With r2SCAN+rVV10, we obtain for the reaction H* + H* → H2(g) (recombinative desorption; both atoms leave one Si atom) with both atoms from the first of two neighbouring top atoms that aren't dimerised (SiH-H and SiH-H) on H-covered Si(001)-2×1 (2.36 nm² cell) a zero-point correction to the activation barrier of -0.11 eV and a zero-point correction to the reaction energy (to the separated products) of -0.16 eV.
Calculations on breaking of the Si–O bond in the SiO₂ model compound SiF₃-OSiH₃ by HF combined with HCl under aqueous conditions (associative route in 1 M pre-associated etchant with 3 extra explicit solvent waters) with DLPNO-CCSD(T)/CBS//B3LYP-D4 plus ωB97M-V/SMD solvation (remark: this method missed its lab check; in ωB97M-V/SMD it lies below a neighboring minimum, so is no barrier from that side) yield a Gibbs energy of the second transition state relative to the separated reactants (H transfer, 25 °C) of 34.1 kJ/mol and a Gibbs energy of the third transition state relative to the separated reactants (Si-O forms, 25 °C) of 31.2 kJ/mol.
Calculations on w-GaN:Sc with Sc at 41.7% of cation sites ((0001) thin film, in-plane biaxial strain +2%, one Ga₂₈Sc₂₀N₄₈ quasirandom supercell, homogeneous ferroelectric switching along the path through the planar h-BN-like configuration) with HSE06 on r2SCAN+rVV10 geometries (remark: not checked against measurements) yield a switching barrier of 168.1 meV per formula unit.
Calculations on the reaction AlCl3(PMe3)* + 3 H* (on O) → Al vacancy holding 3 H + AlCl3(PMe3)(g) at a top Al atom (originally bonded to 3 O) on bare a-Al₂O₃ slab (1.11 nm² surface cell) with r2SCAN+rVV10 (remark: not checked against measurements; a state may be metastable; one patch of a glass that a learned potential made) yield a desorption energy of the etch product of 2.27 eV.
With binary-encounter-Bethe (BEB) theory on Hartree-Fock orbitals with an ωB97M-V threshold, we obtain for gaseous Ru(C2Me2)(CO)3 (name: (2-butyne)tricarbonylruthenium) (remark: not checked against measurements; Hartree-Fock's electronic state may differ from DFT's) a total electron-impact ionization cross section at 70 eV of 21.7 Å², a total electron-impact ionization cross section at 100 eV of 21.8 Å², a total electron-impact ionization cross section at 200 eV of 18.0 Å², a total electron-impact ionization cross section at 500 eV of 11.0 Å² and a total electron-impact ionization cross section at 1000 eV of 6.74 Å².
With r2SCAN+rVV10, we obtain for NH3 adsorbed on a full inhibitor layer of bis(dimethylamino)dimethylsilane (bound by SiMe2(NMe2)2 + H* → SiC4H12N* + C2H7N; 2.1 per nm²) on amorphous SiO₂ with 4.1×10¹⁴ OH/cm² (1.45 nm² supercell) (remark: one patch of a glass that a learned potential made; the slab has a lower form) a change in the cell's dipole moment on adsorption (positive if its positive end points outward) of 0.05 e Å, a zero-point correction to the adsorption energy of 0.07 eV and a harmonic entropy of adsorption (250 °C, 1 bar) of -133 J/(mol K).
With LAK, we obtain for LaPt [Cmcm, no. 63] (r2SCAN-relaxed structure, a < c < b) a product ρλ of resistivity and mean free path (constant mean free path, along a) of 11.3 ×10⁻¹⁶ Ω m², a product ρλ of resistivity and mean free path (constant mean free path, along b) of 15.3 ×10⁻¹⁶ Ω m², a product ρλ of resistivity and mean free path (constant mean free path, along c) of 8.56 ×10⁻¹⁶ Ω m² and a product ρλ of resistivity and mean free path (constant mean free path, from the conductivity's mean over directions) of 11.1 ×10⁻¹⁶ Ω m².
With LAK on r2SCAN geometries, we obtain for an In atom (bonded to 5 O; 3.96 Å from the defect) (the lower in coupling of 2 such) at an O vacancy (charge 0; the missing O was bonded to 3 In; nearest metals In at 1.9 Å, In at 2.4 Å, In at 3.1 Å, In at 3.7 Å and In at 3.8 Å) in amorphous In₂O₃ (a-In₂O₃) (remark: such values missed their lab check, which had only other elements; a learned potential made the glass; the structure isn't a minimum in HSE06; it may ionize in a larger cell; includes a lasting rearrangement of the glass) a quadrupole coupling C_Q of ¹¹⁵In of 142 MHz.
Calculations on acetylacetone (enol) adsorbed on amorphous Si3N4 with 4.3 NH2 and 4.3 NH per nm² (coverage 0.86 per nm², intact) with CCSD(T)-corrected RPA+rSE//r2SCAN+rVV10 (remark: not checked against measurements; one small patch, and a learned potential made the glass; the surface is metastable, as it has a lower form) yield an adsorption energy (negative if bound) of -0.63 eV.
With optB86b-vdW on r2SCAN geometries, we obtain for vacancy-mediated Ag diffusion in CuAl₂ [I4/mcm, no. 140] (substitutional on the Al site, paired with V_Al) (remark: not checked against measurements; activation energies built on it missed their lab check) a migration barrier (within the (110) plane) of 0.77 eV, a upper bound on the migration barrier (in all three dimensions) of 1.12 eV and a top of the highest hop in which the guest moves (above the lowest guest-vacancy pair) of 0.77 eV.
With RPBE//rev-vdW-DF2, we obtain for B adatom on Mo(110) precovered with 23.2 B atoms per nm² (surface cell area 1.12 nm²) (remark: the same calculation in rev-vdW-DF2 missed its lab check on clean surfaces) a formation energy (against BH3(g) and H2(g)) of -1.74 eV and a change in adsorption energy from the clean surface (positive if weaker) of -0.97 eV.
Calculations on the gas-phase dissociative ionization e⁻ + GeF(dmamp) → Ge(dmamp)⁺ + F + 2 e⁻ (dmamp: 1-dimethylamino-2-methyl-2-propoxo) with r2SCAN-D4//ωB97X-D3(BJ) (remark: not checked against measurements) yield a thermochemical threshold energy at 0 K of 10.94 eV.
Calculations on a C atom (bonded to H and 2 C, and to Ir of the surface) of intact adsorbed (1,3-cyclohexadiene)(methylcyclopentadienyl)iridium on clean Ir(111) surface (surface concentration Γ = 0.98 nm⁻²) with RPBE ΔSCF on r2SCAN+rVV10 geometries (remark: not checked against measurements; partly dissociated, with a bond stretched by over 18%) yield a core-level C 1s binding-energy shift (relative to C bonded to H, 2 C and Ir in gaseous Ir(MeCp)(chd), 1.42, 1.43 and 2.27 Å from its heavy neighbours, after adding the adsorbate-free surface's work function) of -0.73 eV.
With transition-state theory on ωB97M-V//r2SCAN+rVV10, we obtain for the reaction O-H* + HfCl4 → O-HfCl3* + HCl at a full inhibitor layer of (dimethylamino)trimethylsilane (bound by SiMe3(NMe2) + H* → SiC3H9* + C2H7N; 3.4 per nm²) on amorphous InGaZnO₄ with 6.9×10¹⁴ OH/cm² (at a gas pressure of 10 Pa, in a 1.16 nm² simulation cell) (remark: not checked against measurements; a product has no bond to the surface, and might desorb; a surface atom is drawn up, over an unknown barrier; from a constrained structure, not a true saddle; one patch of a glass that a learned potential made; the slab has a lower form; the true top may be higher; with estimated vibrations) a log10 of the net rate per site in s⁻¹, ignoring competing reactions (150 °C) of -16.0, a log10 of the net rate per site in s⁻¹, ignoring competing reactions (250 °C) of -13.3 and a log10 of the net rate per site in s⁻¹, ignoring competing reactions (350 °C) of -11.5.
Calculations on W substituting for Ta in amorphous Ta₃₆Si₁₄N₅₀ (site average) with RPBE on r2SCAN geometries (remark: not checked against measurements; a learned potential made the glass; only 1 site gave a value) yield a substitution energy (against bulk W and bulk Ta) of 0.99 eV.
With r2SCAN + T-matrix and Boltzmann transport, we obtain for a H interstitial in zinc blende GaAs (q = +1, defect density 1×10²⁰ cm⁻³, RTA at 300 K, without phonon-carrier scattering) (remark: this method missed its lab check on dopants that give free carriers; the defect's scattering is probably a little low; rough, as an atom is too loosely held to be harmonic) a phonon frequency (below which 50% of the heat is carried) of 1.8 THz and a phonon mean free path (below which 50% of the heat is carried) of 120 nm.